DFT results

Rh5W (010) surface [Amm2, orthorhombic], 8.2 Å thick film / r2SCAN / γ_surf: 2.9 J/m²
Ga4Rh (110) surface [P-421c, tetragonal], 10.5 Å thick film / r2SCAN (remark: doubtful: the cells may differ in a second way, such as a distortion that only some of them made, so their differences needn't come from the stated change) / γ_surf: 0.7 J/m²
HgCdMgS3 (010) surface [Imm2, orthorhombic], 10.3 Å thick film / PBEsol / γ_surf: 0.4 J/m²
CdHgS2 [I-42d], (110) surface, 6.2 Å film / PET-OMat-S (machine-learned potential) / γ_surf: 0.3 J/m²
TaTiC (11-20) surface [P3m1, trigonal], 6.1 Å thick film / PET-OMat-S (machine-learned potential) / γ_surf: 2.9 J/m²
Pd4PtMg (010) surface [Cmmm, orthorhombic], 11.6 Å thick film / EAM (force field) / γ_surf: 1.8 J/m²
ruthenium(VI) oxide (11-20) surface [P6322, hexagonal], 7.1 Å thick film / HSE06 (remark: doubtful: it includes the strain energy of another functional's geometry) / γ_surf: 0.2 J/m²
Al6Ni3Pt (11-20) surface [P3m1, trigonal], 4.1 Å thick film / SG4 (remark: doubtful: it includes the strain energy of another functional's geometry) / γ_surf: 1.9 J/m²
GaInLa2 (110) surface [P4/mmm, tetragonal], 10.7 Å thick film / PET-OMat-S (machine-learned potential) / γ_surf: 0.7 J/m²
Co3FeGe (010) surface [Cmcm, orthorhombic], 14.1 Å thick film / PBEsol / γ_surf: 2.8 J/m²
ZnMgS2 (001) surface [Pnma, orthorhombic], 13.7 Å thick film / PET-OMat-S (machine-learned potential) / γ_surf: 0.4 J/m²
MgNi2Ga [P4/mmm], (110) surface, 8.3 Å film / HSE06 (remark: doubtful: it includes the strain energy of another functional's geometry) / γ_surf: 1.2 J/m²